Calculated properties

Formula & Symmetry & Functional & Result \\
\hline
Ba2ScAlSe5 & Cmc21 & r²SCAN+rVV10 & effective mass of holes in the b direction 0.66 m₀; m$_{h}$* (∥ c) 2.2 m₀; a-axis hole mass m$_{h}$,a 2.6 m₀ \\
Mn(SO$_{4}$)$_{2}$ & C2/m, monoclinic & r²SCAN+U+rVV10 & m* of holes at 6° from the c-axis 5.0 m₀; hole effective mass m$_{h}$* at 6° from the (100) normal 15 m₀; effective mass of holes in the b direction 19 m₀ \\
Ni$_{2}$Mn$_{3}$Cr(PO$_{4}$)$_{6}$ & P1, triclinic & r²SCAN+U & effective hole mass 6° away from the [1−1−1] direction 1.5 m₀; effective hole mass 6° away from the [1−11] direction 4.4 m₀; effective hole mass 2° away from the [11−1] direction 31 m₀ \\
Na$_{2}$(HPO$_{3}$F)$_{2}$·5H$_{2}$O & C2/c, monoclinic & r²SCAN+rVV10 & m* of holes at 17° from the c-axis 8.2 m₀; effective mass of holes in the b direction 25 m₀; hole effective mass m$_{h}$* at 17° from the (100) normal 43 m₀ \\
RbNaTeO4 & P63 & r2SCAN meta-GGA & in-plane (ab) hole effective mass 28 m₀; m$_{h}$* (∥ c) 4.9 m₀ \\
C$_{6}$H$_{13}$Cl$_{3}$CoN$_{2}$ & P2$_{1}$, monoclinic & r²SCAN+rVV10 & effective hole mass 8° away from the [10−1] direction 25 m₀; effective mass of holes in the b direction 37 m₀ \\
Cs$_{2}$Li$_{2}$GeO$_{4}$ & P-1, triclinic & r2SCAN meta-GGA & hole effective mass m$_{h}$* at 17° from the (100) normal 3.4 m₀; m* of holes at 18° from the c-axis 4.9 m₀; m$_{h}$* (5° from b) 32 m₀ \\
BiCmV$_{2}$O$_{8}$ & I-4m2, tetragonal & r2SCAN meta-GGA & in-plane (ab) hole effective mass 9.2 m₀; m$_{h}$* (∥ c) 3.5 m₀ \\
AgMgPO4 & I-4 & r2SCAN meta-GGA & in-plane (ab) hole effective mass 11 m₀; m$_{h}$* (∥ c) 5.5 m₀ \\
C10H8CdClN3O2 & #2 & r²SCAN+rVV10 & m$_{h}$* (9° from b) 1.7 m₀; effective hole mass 24° away from the [10−1] direction 5.0 m₀; effective hole mass 12° away from the [101] direction 10 m₀ \\
SrTe2 & I4/mcm & r²SCAN+rVV10 & in-plane (ab) hole effective mass 0.27 m₀; m$_{h}$* (∥ c) 1.6 m₀ \\
ε-Bi$_{2}$O$_{3}$ & - & r2SCAN meta-GGA & effective mass of holes in the b direction 0.64 m₀; a-axis hole mass m$_{h}$,a 1.7 m₀; m$_{h}$* (∥ c) 4.3 m₀ \\
Ni2(m-dobdc) (C$_{8}$H$_{2}$Ni$_{2}$O$_{6}$) & - & r²SCAN+rVV10 & m$_{h}$* (∥ c) 7.4 m₀ \\
Na$_{3}$BiMg$_{2}$O$_{6}$ (sodium bismuth magnesium oxide) & C2/m, monoclinic & r2SCAN meta-GGA & m* of holes at 7° from the c-axis 3.7 m₀; hole effective mass m$_{h}$* at 7° from the (100) normal 5.3 m₀; effective mass of holes in the b direction 6.5 m₀ \\
Mn3PaO6 & P1 & r²SCAN+U & effective hole mass 20° away from the [10−1] direction 3.2 m₀; m$_{h}$* (23° from b) 9.9 m₀; hole effective mass m$_{h}$* at 24° from the (100) normal 22 m₀ \\
In$_{2}$NpCl$_{4}$F$_{2}$ & C2/m, monoclinic & r²SCAN+rVV10 & effective hole mass 26° away from the [10−1] direction 1.3 m₀; effective mass of holes in the b direction 2.1 m₀; effective hole mass 11° away from the [101] direction 3.2 m₀ \\
Ga$_{2}$Si$_{2}$O$_{7}$ & C2/m, monoclinic & r2SCAN meta-GGA & m$_{h}$ at 3° to [100] 1.8 m₀; hole effective mass at 3° from the normal to the ab plane 6.2 m₀; effective mass of holes in the b direction 7.1 m₀ \\
RbNa2RhH6 & P-3m1 & r2SCAN meta-GGA & in-plane (ab) hole effective mass 30 m₀; m$_{h}$* (∥ c) 13 m₀ \\
SrMn$_{6}$O$_{11}$ (strontium manganese oxide) & Cmc2$_{1}$, orthorhombic & r²SCAN+U & effective mass of holes in the b direction 2.8 m₀; a-axis hole mass m$_{h}$,a 3.6 m₀ \\
MnSn$_{3}$Br$_{6}$Cl$_{2}$ & C2/m, monoclinic & r²SCAN+U+rVV10 & effective hole mass 12° away from the [10−1] direction 0.60 m₀; effective mass of holes in the b direction 1.0 m₀; effective hole mass 31° away from the [101] direction 1.6 m₀ \\
Bi$_{3}$O$_{2}$(AsO$_{4}$)$_{2}$ & P-1, triclinic & r2SCAN meta-GGA & m$_{h}$* (19° from b) 7.9 m₀; hole effective mass at 16° from the normal to the ab plane 16 m₀; hole effective mass m$_{h}$* at 19° from the (100) normal 17 m₀ \\
BaLaCuCoO$_{5}$ & P4mm, tetragonal & r²SCAN+U & in-plane (ab) hole effective mass 0.40 m₀ \\
Na$_{6}$Mn$_{3}$Br$_{14}$ (sodium manganese bromide) & P3, trigonal & r²SCAN+U+rVV10 & in-plane (ab) hole effective mass 16 m₀; m$_{h}$* (∥ c) 3.5 m₀ \\
Ba$_{3}$Y$_{2}$H$_{2}$O$_{5}$ & Imm2, orthorhombic & r2SCAN meta-GGA & effective mass of holes in the b direction 1.5 m₀; m$_{h}$* (∥ c) 2.3 m₀; a-axis hole mass m$_{h}$,a 3.0 m₀ \\
Ra2ThS4 & Pbam & r²SCAN+rVV10 & effective mass of holes in the b direction 1.9 m₀; m$_{h}$* (∥ c) 2.7 m₀; a-axis hole mass m$_{h}$,a 3.6 m₀ \\
ordered Na$_{1.5}$Li$_{0.5}$CeS$_{3}$ & C2/m, monoclinic & r2SCAN meta-GGA & a-axis hole mass m$_{h}$,a 3.3 m₀; effective mass of holes in the b direction 3.3 m₀; hole effective mass perpendicular to the ab plane 5.8 m₀ \\
NaPbCl3 & Cmcm & r²SCAN+rVV10 & m$_{h}$* (∥ c) 0.82 m₀; effective mass of holes in the b direction 1.0 m₀; a-axis hole mass m$_{h}$,a 1.2 m₀ \\
KAcSnO$_{4}$ (potassium actinium tin oxide) & I4mm, tetragonal & r2SCAN meta-GGA & in-plane (ab) hole effective mass 6.1 m₀; m$_{h}$* (∥ c) 1.7 m₀ \\
CaFe$_{2}$F$_{10}$ (calcium iron fluoride) & Pc, monoclinic & r²SCAN+U & m$_{h}$* (∥ c) 1.0 m₀ \\
Li$_{2}$WO$_{4}$(IV) & - & r2SCAN meta-GGA & hole effective mass at 3° from the normal to the ab plane 2.6 m₀; m$_{h}$ at 3° to [100] 4.3 m₀; effective mass of holes in the b direction 4.7 m₀ \\
Fr$_{3}$Na(O$_{2}$)$_{4}$ & I-42m, tetragonal & r2SCAN meta-GGA & in-plane (ab) hole effective mass 47 m₀ \\
CeCdV$_{2}$O$_{8}$ (cerium cadmium vanadium oxide) & I-4m2, tetragonal & r2SCAN meta-GGA & in-plane (ab) hole effective mass 4.0 m₀; m$_{h}$* (∥ c) 7.5 m₀ \\